Computed values

MgCp2 adsorbed on Si(111), with one CH3 on each top Si atom, molecularly adsorbed at 0.87 per nm² by r2SCAN+rVV10 -> min. nonbonded d(H···H), adsorbate-surface 2.31 Å